## Sc5O7 (P-1), (12-1) surface
r2SCAN results
surface energy: 1.06 J/m2

## Fe13Ga3(100) slab (Pm-3m, cubic)
r2SCAN results
surface energy: 2.01 J/m2

## fcc Au(111) slab
r2SCAN results
surface energy: 0.87 J/m2
measured: Au (fcc, Fm-3m): mean surface energy = 1.4 J/m² (solid surface tension)

## Ba3SrSn2O6(10-11) slab (P-3m1, trigonal)
r2SCAN results
remark: perhaps lowered by a distortion
surface energy: 0.64 J/m2

## NiIrO4 (Cmmm), (010) surface
r2SCAN results
surface energy: 0.77 J/m2

## MnFe7(111) slab (Im-3m, cubic)
r2SCAN results
surface energy: 2.52 J/m2

## IrIn2(111) slab (Fm-3m, cubic)
r2SCAN results
surface energy: 0.93 J/m2

## SmNpO4(041) slab (Fddd, orthorhombic)
r2SCAN results
surface energy: 0.96 J/m2

## Pd3Au7(11-2) slab (C2/m, monoclinic)
r2SCAN results
surface energy: 1.08 J/m2

## SrAlSi5O2N7(010) slab (P1, triclinic)
r2SCAN results
remark: may be polar
surface energy: 2.07 J/m2

## Ti2Ta3W(112) slab (P-1, triclinic)
r2SCAN results
surface energy: 2.48 J/m2

## ordered AlSb0.875P0.125(331) slab (F-43m, cubic)
r2SCAN results
remark: may be polar
surface energy: 0.83 J/m2

## Nb8Mn (I4/mmm), (211) surface
r2SCAN results
surface energy: 2.43 J/m2

## Bi5Ru2O12(11-2) slab (C2/m, monoclinic)
r2SCAN results
surface energy: 0.45 J/m2

## LiBaP (P63/mmc), (10-11) surface
r2SCAN results
surface energy: 0.60 J/m2

## TcP3(011) slab (Pnma, orthorhombic)
r2SCAN results
surface energy: 1.28 J/m2